At the PET-OMat-S+D3(BJ) (machine-learned potential) level, MgZn3O4 in P3m1 (-1.2% biaxial strain in the (0001) plane) shows a strain energy E_s of 2.324 meV/atom and a mean in-plane stress σ_∥ (positive = tensile) of -2.621 GPa. According to PET-OMat-S (machine-learned potential), CuPt-ordered GaP0.5As0.5 (+2.4% axial strain along [0001] at fixed cross-section) has a strain energy E_s of 5.594 meV/atom and a longitudinal stress in uniaxial tension (+) or compression (−) of 3.264 GPa. According to PET-MAD-S 1.6 (machine-learned potential), LiInTe2 in P3m1 (+2.25% biaxial strain in the (0001) plane, other dimensions held) has a strain energy E_s of 6.613 meV/atom and a mean in-plane stress σ_∥ (positive = tensile) of 1.373 GPa. According to revPBE, Ag3Cu3Sn2 in Pm ((001) plane strained biaxially by +1.5%) (remark: doubtful) has a strain energy E_s of 3.318 meV/atom. According to MACE-MPA-0+D3(BJ) (machine-learned potential), BeBrCl in Pbam (ε_[001] = -3%, uniaxial) has a strain energy E_s of 3.446 meV/atom and a longitudinal stress in uniaxial tension (+) or compression (−) of -1.419 GPa. According to PET-MAD-S 1.6 (machine-learned potential), BaCu2S2 in I4/mmm (+2% uniaxial strain along [100], other dimensions held) has a strain energy E_s of 3.347 meV/atom and a longitudinal stress in uniaxial tension (+) or compression (−) of 2.723 GPa. According to r²SCAN, cubic SrF2 in Fm-3m (-0.5% biaxial strain in the (110) plane) has a strain energy E_s of 0.325 meV/atom and a mean in-plane stress σ_∥ (positive = tensile) of -0.652 GPa. According to LDA, a freestanding sheet of Al2InGaTeSe3 (-2% equibiaxial in-plane strain) has a strain energy E_s of 7.234 meV/atom and an average in-plane stress (tensile positive) of -1.898 N/m. According to PET-OMAD-S (machine-learned potential), CdMg2ZnO4 in Amm2 ((001) plane strained biaxially by -2.4%) has a strain energy E_s of 8.766 meV/atom and a mean in-plane stress σ_∥ (positive = tensile) of -4.413 GPa. At the vdW-DF-C09 level, CsO in Immm (+2% biaxial (100) strain at constant perpendicular cell length) shows a strain energy E_s of 4.747 meV/atom and a mean in-plane stress σ_∥ (positive = tensile) of 1.488 GPa. According to PET-OMat-S (machine-learned potential), Ga2AlAs3 in Imm2 ((001) plane strained biaxially by +1.5%) has a strain energy E_s of 3.381 meV/atom and a mean in-plane stress σ_∥ (positive = tensile) of 1.497 GPa. At the PBEsol level, ordered Mg0.2Hg0.8S in I-4 (ε_[110] = +1.5%, uniaxial) shows a strain energy E_s of 0.606 meV/atom and a longitudinal stress in uniaxial tension (+) or compression (−) of 0.542 GPa.